Calculated properties

Calculations on RuVO4 [P2_1/c] with DFT (PBEsol) yield a V/N of 9.1 Å³ per atom.

With MACE-MPA-0 (machine-learned potential), we obtain for PtSTe [Cm] (Pm order with 50% unlike pairs) (remark: doubtful: it includes the strain energy of another functional's geometry) a ΔE relative to the P21/m configuration of 48.85 meV/atom.

With DFT (PBE), we obtain for InGaAl4N6 [P3m1] (-0.75% biaxial strain in the (0001) plane) a computed Eg (direct) of 1.477 eV.

Calculations on ordered Al0.5Ga0.5N [P3m1] with HSEsol yield a computed energy band gap of 3.99 eV.

With DFT (PBEsol), we obtain for Sc5In2N7 [Immm] (Immm order with 48% unlike pairs) a V/N of 11.6 Å³ per atom.

With GFN1-xTB (tight binding), we obtain for wurtzite aluminium phosphide [P6_3mc] a V/N of 21.5 Å³ per atom.

Calculations on HfNb3O8 [Pmmm] (-0.8% biaxial strain in the (001) plane) with r2SCAN meta-GGA yield a V/N of 11.8 Å³ per atom.

With DFT (PBEsol), we obtain for ordered Si0.5Ge0.5 [P6_3/mmc] (remark: doubtful) a DOS within ~0.2 eV of EF of 0.337 states/eV per atom and a mean carrier speed at the Fermi energy of 11.96 10⁵ m/s.

Calculations on cubic VFeSb (on the lattice of NbFeSb) with WC yield a polycrystalline shear modulus in the Voigt-Reuss-Hill approximation of 44.17 GPa, an E_VRH of 117.7 GPa, a C11 of 221.2 GPa, a C12 of 64.84 GPa and a C44 of 29.56 GPa.

With DFT-LDA, we obtain for CeFeCoP2 [I-4m2] a DOS within ~0.2 eV of EF of 1.195 states/eV per atom.

With mBJ, we obtain for Ga3AlIn2N6 [P31m] (+3% uniaxial strain along [1-100], other dimensions held) a hole effective mass (harmonic mean over directions) of 0.568 m_0.

With r2SCAN meta-GGA, we obtain for Au2BiInO4 [P-3m1] a computed energy band gap of 0.64 eV.